{"formula": "La4Pt4IBr3", "sg": "Cm", "xc": "r2SCAN+D3(BJ)", "mean distance from I to its 3 nearest neighbours [Å]": 3.317, "mean distance from Br to its 3 nearest neighbours [Å]": 3.122}
{"formula": "Bi4BrI3Se4", "sg": "Cm", "xc": "r2SCAN+D3(BJ)", "mean distance from I to its 3 nearest neighbours [Å]": 3.260, "mean distance from Br to its 3 nearest neighbours [Å]": 3.112}
{"formula": "Ca2ICl3", "sg": "Cm", "xc": "r2SCAN+D3(BJ)", "mean distance from I to its 3 nearest neighbours [Å]": 3.106, "mean distance from Cl to its 3 nearest neighbours [Å]": 2.751}